* the gas-phase dissociation Nb(NtBu)F3 → NbF3 + NtBu: ωB97M-V//ωB97X-D3(BJ) (remark: not checked against measurements; a ground state's spin is unsure) D_0 5.51 eV
* F atom loss from gaseous ZrF2(OH) to form ZrF(OH): B2GP-PLYP-D3(BJ)//ωB97X-D3(BJ) (remark: not checked against measurements; a ground state's spin is unsure) D_0 6.95 eV
* Br atom loss from gaseous MoCl4Br to form MoCl4: B2GP-PLYP-D3(BJ)//ωB97X-D3(BJ) (remark: not checked against measurements) D_0 1.51 eV
* gas-phase dissociation Te(iPr)Cl → Te(iPr) + Cl: PBE0-D3(BJ)//ωB97X-D3(BJ) (remark: not checked against measurements; a structure keeps a stray imaginary mode) D_0 2.71 eV
* gas-phase dissociation Si(NEt2)(OMe)3 → Si(NEt2)(OMe)2 + OCH3: B2GP-PLYP-D3(BJ)//ωB97X-D3(BJ) (remark: not checked against measurements) D_0 5.25 eV
* gas-phase dissociation CuCl(NCMe) → Cu(NCMe) + Cl, NCMe: acetonitrile: B2GP-PLYP-D3(BJ)//ωB97X-D3(BJ) (remark: not checked against measurements) D_0 5.13 eV
* the gas-phase dissociation CH2FCHF → CH2FCF + H, parent molecule: 1,2-difluoroethyl radical: ωB97M-V//ωB97X-D3(BJ) (remark: not checked against measurements) D_0 3.75 eV
* the gas-phase dissociation MoO2Cl2(OMe2) → MoOCl2(OMe2) + O: ωB97M-V//ωB97X-D3(BJ) (remark: not checked against measurements) D_0 5.34 eV
* gas-phase dissociation StBu → (CH3)2CS + CH3, parent molecule: tert-butanethiyl radical: PBE0-D3(BJ)//ωB97X-D3(BJ) (remark: not checked against measurements) D_0 1.41 eV
* the gas-phase dissociation AlH3(PMe3) → AlH2(PMe3) + H: PBE0-D3(BJ)//ωB97X-D3(BJ) (remark: not checked against measurements) D_0 3.39 eV
* gas-phase dissociation ZrCl(OEt) → ZrCl + OEt: r2SCAN-D4//ωB97X-D3(BJ) (remark: not checked against measurements; a ground state's spin is unsure; a structure keeps a stray imaginary mode) D_0 4.98 eV
* H atom loss from gaseous ZrH3 to form ZrH2: B2GP-PLYP-D3(BJ)//ωB97X-D3(BJ) (remark: not checked against measurements) D_0 3.05 eV